DFT results

ordered Mg0.4Cd0.6S (R3m) (at 0.5 GPa) was studied in PBEsol, where its lowest optical phonon frequency at Γ (imaginary shown as negative) equals 29.73 cm⁻¹, its average ε_∞ equals 5.320, its mean long-wavelength refractive index equals 2.307 and its birefringence (n_e − n_o) equals -0.025. Within LDA, wurtzite BeTe (remark: doubtful: it includes the strain energy of another functional's geometry) is found to have a total energy per atom referenced to the zinc-blende (B3) structure of 4.79 meV per atom. manganese cobalt silicide (MnCoSi4) (P4/mmm) (on the lattice of MnOsSi4) was studied in MACE-MPA-0 (machine-learned potential), where its lowest optical phonon frequency at Γ (imaginary shown as negative) equals 93.63 cm⁻¹. Within HSE06, niobium tungsten silicide (NbWSi) (Pnma) is found to have a lowest optical phonon frequency at Γ (imaginary shown as negative) of 99.01 cm⁻¹.